Calculated properties

According to r2SCAN+U, Cd2NiO4 (space group P4_122) (temperature: 300, grain: 20) has a lattice thermal conductivity along the most conductive direction at 300 K (BTE, r2SCAN+U) of 4.22 W/(m·K), an average lattice thermal conductivity of the isotopically pure crystal at 300 K (BTE, r2SCAN+U) of 4.09 W/(m·K), a four-phonon contribution to the total scattering rate of heat-carrying phonons at 300 K (BTE, r2SCAN+U) of 9.7 %, a phonon mean free path at 50% cumulative lattice thermal conductivity at 300 K (BTE, r2SCAN+U) of 65.5 nm, a BTE-calculated LTC along the a axis at 300 K using r2SCAN+U of 3.97 W/(m·K) and a lattice thermal conductivity along the b axis at 300 K (BTE, r2SCAN+U) of 3.97 W/(m·K).